Computed values

optB86b-vdW run on Rb₂BaThSe₄ (space group P2/m, monoclinic) (remark: doubtful) finished: hole mass (harmonic mean over directions) = 0.702 m_e
PBEsol run on Cs₃PS₃ (space group R3m, rhombohedral) finished: hole mass (harmonic mean over directions) = 2.221 m_e
LDA run on Ca₄N₂HI (space group R3̄m, rhombohedral) finished: hole mass (harmonic mean over directions) = 0.533 m_e, shear modulus (Hill average) = 40.64 GPa, Young's modulus (Hill average) = 99.95 GPa, elastic constant C11 = 140.4 GPa, elastic constant C12 = 41.00 GPa
r2SCAN+rVV10 run on ZrHf₂S₂Se₄ (space group P3̄m1, trigonal) finished: hole mass (harmonic mean over directions) = 0.284 m_e
vdW-DF3-opt2 run on Cd6SeTe5 (space group R3) finished: hole mass (harmonic mean over directions) = 0.149 m_e
HSE06 run on MgGe2O5 (space group Cmcm) (remark: doubtful) finished: hole mass (harmonic mean over directions) = 1.250 m_e
HSE06+D3(BJ) run on Na₂ThBr₅Cl (space group Cm, monoclinic) finished: hole mass (harmonic mean over directions) = 1.207 m_e, shear modulus (Hill average) = 7.22 GPa, Young's modulus (Hill average) = 18.51 GPa, highest zone-centre vibration of the computed cell = 259.6 cm⁻¹, energy of mixing from Na2ThBr6 and Na2ThCl6 in the P-31m structure = 1.551 meV/atom, Poisson's ratio (Hill average) = 0.282
LDA run on ZnY2O4 (space group Fd-3m) finished: hole mass (harmonic mean over directions) = 1.017 m_e
HSE06 run on cubic inverse perovskite Sr₃SiO (remark: doubtful: the gap is so narrow that the bands may be inverted) finished: hole mass (harmonic mean over directions) = 0.072 m_e
rVV10+SOC run on LaHI2 (space group P63/mmc) finished: hole mass (harmonic mean over directions) = 5.107 m_e
PBEsol run on BaMg₂As₂O₈ (space group R3̄, rhombohedral) finished: hole mass (harmonic mean over directions) = 1.832 m_e, shear modulus (Hill average) = 43.76 GPa, Young's modulus (Hill average) = 106.1 GPa, elastic constant C11 = 179.6 GPa, elastic constant C12 = 60.47 GPa
TASK run on ordered NaBr₀.₇₅I₀.₂₅ (space group I4̄2m, tetragonal) (remark: doubtful) finished: hole mass (harmonic mean over directions) = 3.919 m_e
r2SCAN run on GaVO₄ (space group C2/m, monoclinic) (remark: doubtful: two programs disagree under PBEsol) finished: hole mass (harmonic mean over directions) = 2.029 m_e
r2SCAN+rVV10 run on In₂Ga₂AlP₅ (space group I4̄m2, tetragonal) finished: hole mass (harmonic mean over directions) = 0.246 m_e
WC run on Lu₂ZrO₅ (space group C2/c, monoclinic) (remark: doubtful) finished: hole mass (harmonic mean over directions) = 2.101 m_e
PBEsol run on Sc₂S₂O₆ClF (space group Pm, monoclinic) (remark: doubtful) finished: hole mass (harmonic mean over directions) = 3.266 m_e
AM05 run on Cd₆MgS₇ (space group R3m, rhombohedral) finished: hole mass (harmonic mean over directions) = 0.390 m_e
r2SCAN run on NaAuCdSiS₂Se₂ (space group P1, triclinic) finished: hole mass (harmonic mean over directions) = 1.609 m_e
r2SCAN run on Zn4SSeTe2 (space group P3m1) finished: hole mass (harmonic mean over directions) = 0.296 m_e
r2SCAN+rVV10 run on Zn4S2SeTe (space group I-42m) finished: hole mass (harmonic mean over directions) = 0.317 m_e
TASK run on RbNaSe (space group P4/nmm) finished: hole mass (harmonic mean over directions) = 1.516 m_e
r2SCAN+D3(BJ) run on SbGaSO6 (space group P312) finished: hole mass (harmonic mean over directions) = 0.466 m_e
HSE06 run on CsLaPbF6 (space group P3) (remark: doubtful) finished: hole mass (harmonic mean over directions) = 7.352 m_e
r2SCAN run on Ba₂YO₃F (space group P4/nmm, tetragonal) finished: hole mass (harmonic mean over directions) = 1.206 m_e
HSE06+D3(BJ) run on AlGa₂P₃Ge₃S₃ (space group P31m, trigonal) finished: hole mass (harmonic mean over directions) = 0.330 m_e, shear modulus (Hill average) = 29.20 GPa, Young's modulus (Hill average) = 71.37 GPa, highest zone-centre vibration of the computed cell = 448.3 cm⁻¹, energy of mixing from AlPGeS and GaPGeS in the P3m1 structure = -2.037 meV/atom, Poisson's ratio (Hill average) = 0.222
EV93 run on SbScF₆ (space group R3̄, rhombohedral) finished: hole mass (harmonic mean over directions) = 1.061 m_e
r2SCAN run on BaSr₂CaSe₃S (space group Pm, monoclinic) finished: hole mass (harmonic mean over directions) = 0.495 m_e, highest zone-centre vibration of the computed cell = 222.5 cm⁻¹, energy of mixing from BaSr2CaSe4 and BaSr2CaS4 in the P2/m structure = 11.03 meV/atom
r2SCAN run on BaCaPI (space group R3m, rhombohedral) (remark: doubtful) finished: hole mass (harmonic mean over directions) = 0.965 m_e
r2SCAN run on Ba₄SbICl₄ (space group Cm, monoclinic) (remark: doubtful) finished: hole mass (harmonic mean over directions) = 1.793 m_e
SCAN+rVV10 run on KICl₂ (space group P6₃/mmc, hexagonal) finished: hole mass (harmonic mean over directions) = 2.029 m_e
HLE16 run on InAl₆P₆As (space group R3m, rhombohedral) finished: hole mass (harmonic mean over directions) = 0.498 m_e
PBEsol run on Cs2Sn2Te5S (space group P1) (remark: doubtful) finished: hole mass (harmonic mean over directions) = 1.234 m_e